When Na solute in cubic RuSi (No. 221) (rich limits set by the pure elements or spontaneous vacancies, ignoring other compounds) is calculated with RPBE on r2SCAN geometries (remark: the same calculation in r2SCAN missed its lab check; may not be converged with the cell's size; this route is in doubt), the equilibrium activation energy for diffusion by the Si vacancy mechanism, relative to its most stable site (Ru-rich limit) is 2.36 eV and the equilibrium activation energy for diffusion by the Si vacancy mechanism, relative to its most stable site (Si-rich limit) is 2.83 eV.
We ran r²SCAN on Zn solute in orthorhombic IrSi (No. 62) (rich limits set by the pure elements or spontaneous vacancies, ignoring other compounds) (remark: this method missed its lab check) and found that its equilibrium activation energy for diffusion by the Si vacancy mechanism, relative to its most stable site (Ir-rich limit) is 2.82 eV and its equilibrium activation energy for diffusion by the Si vacancy mechanism, relative to its most stable site (Si-rich limit) is 6.41 eV.
When Ca solute in orthorhombic RhSi (No. 62) (rich limits set by the pure elements or spontaneous vacancies, ignoring other compounds) is calculated with optB86b-vdW on r2SCAN geometries (remark: the same calculation in r2SCAN missed its lab check; this route is in doubt), the equilibrium activation energy for diffusion by the Si vacancy mechanism, relative to its most stable site (Rh-rich limit) is 2.22 eV and the equilibrium activation energy for diffusion by the Si vacancy mechanism, relative to its most stable site (Si-rich limit) is 4.66 eV.
We ran RPBE on r2SCAN geometries on La solute in orthorhombic TiSi$_2$ (No. 63) (rich limits set by the pure elements or spontaneous vacancies, ignoring other compounds) (remark: the same calculation in r2SCAN missed its lab check) and found that its equilibrium activation energy for diffusion by the Si vacancy mechanism, relative to its most stable site (Ti-rich limit) is 0.07 eV and its equilibrium activation energy for diffusion by the Si vacancy mechanism, relative to its most stable site (Si-rich limit) is 2.82 eV.